Calculated properties

compound & symmetry & case & method & remark & ionization energy [eV] & measured \\
\hline
SrAgSF & P4/nmm & (100) facet, slab thickness = 8.1 Å & PBEsol & - & 3.94 & - \\
YAlO3 & R-3c & (11-20) surface, 7.9 Å film & PBEsol & - & 6.49 & - \\
MgSnO$_2$ & P2$_1$/m & (010) facet, slab thickness = 7.0 Å & LDA & - & 4.88 & - \\
MgZnSe$_2$ & P6$_3$mc & (10$\bar{1}$0) facet, slab thickness = 3.6 Å & PBE+D3(BJ) & - & 5.99 & - \\
SnSi5 & P3m1 & (11-20) surface, 6.0 Å film, hydrogen-capped & PBE & - & 4.86 & - \\
Hf$_3$Se$_4$STe & - & isolated sheet & PBE0@PBE & - & 6.10 & - \\
GaN & - & slab cut parallel to the (10$\bar{1}$0) plane, ≈8-Å-thick layer & LDA & - & 6.04 & - \\
SrZrO3 & Pnma & (001) surface, 11.5 Å film & r²SCAN+rVV10 & - & 6.07 & - \\
Hg3ZnSe2Te2 & Cm & (010) surface, 8.7 Å film & PBEsol & - & 5.14 & - \\
MoSeTe & Pnma & isolated sheet, 2-layer & LDA & - & 5.19 & - \\
ZrO$_2$ & Pca2$_1$ & (100) facet, slab thickness = 5.3 Å & PBE & - & 7.16 & - \\
InScO3 & C2/m & (100) surface, 11.5 Å film & LDA & - & 6.32 & - \\
zinc blende CdSe & F$\bar{4}$3m & (110) facet, slab thickness = 6.4 Å & HSE06 & - & 6.17 & CdSe (wurtzite, P63mc): ionisation energy 6.62 eV ((110) face, photothreshold) \\
Hf$_2$ZrS$_3$Se$_3$ & - & neutral S-on-Se antisite defect (S$_\text{Se}$) (next to 1 Hf and 2 Zr) in a sheet, simulation box of 27 atoms & PBEsol & - & 5.81 & - \\
Sn2Pt2S7Se & Cm & sheet, 2 layers & PBE+D3(BJ) & doubtful & 6.15 & - \\
monoclinic GaTe & C2/m & isolated sheet, 1-layer & r²SCAN+D3(BJ) & - & 5.21 & GaTe (C2/m): ionisation energy 4.95 eV \\
romarchite (SnO) & - & isolated sheet, 4-layer & PBE+rVV10L & - & 4.28 & SnO (P4/nmm): ionisation energy 4.65 eV (film, p-type, measured in air, photoelectron spectroscopy in air) \\
SnSi$_2$Ge$_3$ & I$\bar{4}$m2 & (100) facet, 6.1 Å thick hydrogen-passivated film & LDA & - & 4.38 & - \\
BaSeS & Cc & (010) surface, 4.9 Å film & HSE06@PBE & - & 5.87 & - \\
Al$_3$NPAs & P3m1 & (11$\bar{2}$0) facet, slab thickness = 7.3 Å & HSEsol & - & 5.77 & - \\
ZrPtGe & F$\bar{4}$3m & (110) facet, slab thickness = 4.3 Å & HSE06 & doubtful: the step to a band edge, which was taken from another method's bands, may not hold here & 4.27 & - \\
1T-PtSe$_2$ & P$\bar{3}$m1 & isolated sheet, 2-layer & PBE & - & 4.80 & - \\
CsTlClI & P4mm & (110) facet, slab thickness = 13.7 Å & r2SCAN & - & 5.05 & - \\
PtS$_2$ & P$\bar{3}$m1 & isolated sheet, 3-layer & r²SCAN+rVV10 & - & 5.64 & - \\
TiWO$_5$ & Pmn2$_1$ & (100) facet, slab thickness = 9.4 Å & r2SCAN & - & 6.84 & - \\
MgHgS$_2$ & R3m & (11$\bar{2}$0) facet, slab thickness = 6.1 Å & HSE06@PBE & - & 6.47 & - \\
HfTiO$_4$ & P2/c & (001) facet, slab thickness = 7.7 Å & PBE & - & 6.08 & - \\
CdSb-type ZnSb & - & (001) facet, slab thickness = 12.1 Å & r2SCAN & - & 4.70 & - \\
Cd$_2$SeTe & P3m1 & (11$\bar{2}$0) facet, slab thickness = 6.8 Å & HSEsol & - & 6.21 & - \\
InGaAl2N4 & P3m1 & (11-20) surface, 4.9 Å film & HSE06@PBE & - & 6.10 & - \\
Pb$_4$S$_2$SeTe & C2/m & (100) facet, slab thickness = 7.0 Å & HSE06@PBE & - & 5.62 & - \\
LaOI & P4/nmm & isolated sheet, 1-layer & r²SCAN+D3(BJ) & - & 6.88 & - \\